First-principles data

compound, space group, method, result
rhombohedral SrYSe₂, "R3̄m, no. 166", r²SCAN+rVV10, wavelength (dip in reflectance) 550 nm; reflectance (dip in reflectance) 5 %
hexagonal ScZr₅Ga₃, "P6₃/mcm, no. 193", r2SCAN, mean Bader charge (Sc) 1.14 e; mean Bader charge (Zr) 0.79 e; mean Bader charge (Ga) -1.70 e
NdCoSb3, Pbcm, r2SCAN, states at the Fermi level 0.43 per eV per atom
Sr3Sn2O7, Cmcm, r²SCAN shifted to the HSE06 gap, onset of direct absorption at 1 per μm 4.45 eV; computed onset above band gap 0.35 eV; onset of direct absorption at 10 per μm 5.08 eV; direct absorption at 589 nm 0.00 per μm; efficiency of an ideal solar cell 0.5 μm thick by direct absorption 0.0 %
monoclinic LiVOF₄, "P2₁/c, no. 14", r2SCAN, distance to the next valence band 0.00 eV
C21H16OS, P-1, r²SCAN+rVV10, quadrupole coupling size (S) 45.1 MHz; highest NQR line (S) 24.1 MHz
tetragonal CaBeF₄ (calcium fluoroberyllate), "I4₁/a, no. 88", r2SCAN, electron effective mass 0.58 electron masses
rhombohedral PdTcF₆, "R3̄, no. 148", r2SCAN, magnetisation 0.11 T
monoclinic BaCuPdF₆, "C2, no. 5", r²SCAN+U, quadrupole coupling size (Cu) 138 MHz; highest NQR line (Cu) 69.0 MHz
monoclinic Ag₄Al₇, "Cm, no. 8", r2SCAN, nearest neighbours (Ag–Al) 2.71 Å; nearest neighbours (Al–Al) 2.75 Å
hexagonal Ba₄SrInAl₅, "P6̄m2, no. 187", r2SCAN, nearest neighbours (Al–Al) 2.71 Å; nearest neighbours (Ba–Al) 3.51 Å; nearest neighbours (Sr–In) 3.51 Å
triclinic Na₄WO₂N₂, "P1̄, no. 2", r²SCAN shifted to the HSE06 gap, refractive index at long wavelengths 1.85; electronic permittivity 3.44; refractive index at 589 nm 1.91; birefringence at long wavelengths 0.203; birefringence at 589 nm 0.233; Abbe number 22
RbIF4, C2/c, HSE06, computed band gap 4.64 eV
monoclinic BaLaBS₄, "P2₁/m, no. 11", r2SCAN, "electrons per atom (filled shells, Ba 5p) 6.0; band centre from the valence band top (filled shells, Ba 5p) -12.37 eV; electrons per atom (filled shells, La 5d) 1.7; electrons per atom (filled shells, La 4f) 0.2; band centre from the valence band top (filled shells, La 4f) -1.40 eV; electrons per atom (filled shells, B 2p) 2.3"
orthorhombic Hf₃Zr₅N₂, "Ibam, no. 72", r2SCAN, elastic constant (C11) 154 GPa; elastic constant (C12) 128 GPa; elastic constant (C13) 104 GPa; elastic constant (C22) 209 GPa; elastic constant (C23) 47.9 GPa; elastic constant (C33) 239 GPa
orthorhombic ZrNb₂Sb, "Cmcm, no. 63", r2SCAN, colour CIELAB (L*) 77; colour CIELAB (a*) 2; colour CIELAB (b*) -1; colour CIELAB (C*) 2
tetragonal Na₂BeGeS₄, "I4̄, no. 82", r2SCAN, formation energy -1.04 eV per atom
monoclinic Ba₁₁Cd₈Bi₁₄, "C2/m, no. 12", r²SCAN+rVV10, states at the Fermi level 0.12 per eV per atom
Hf3Ru4Sb, R-3m, r2SCAN, absorption of a small sphere in water (400 to 700 nm) 7.8 μm²/μm³; absorption of a small sphere in water (700 to 1350 nm) 1.7 μm²/μm³
PdCuZn2, P4/mmm, r2SCAN, width of hyperbolic range 0.00 eV; mean interband ε2 from 800 to 2500 nm 15
hexagonal PdBi, "P6₃/mmc, no. 194", r2SCAN, unscreened plasma energy of free electrons 7.04 eV; least unscreened plasma energy over polarisations 6.59 eV; lowest plasmon 10.99 eV; plasmonic quality −ε1/ε2 at 633 nm 0.99; sunlight absorbed by an opaque piece 26 %; daylight through a 10 nm film 29 %
Y2CuSn, P21/m, r2SCAN, states at Fermi level with spin-orbit coupling 0.46 per eV per atom
Nb2Ru5SnB2, P4/mbm, r2SCAN, reflectance (450 nm) 53 %; reflectance (550 nm) 56 %; reflectance (633 nm) 55 %; reflectance (650 nm) 55 %
tetragonal Mg₄ZrZn₅, "P4/mmm, no. 123", r2SCAN, states at the Fermi level 0.31 per eV per atom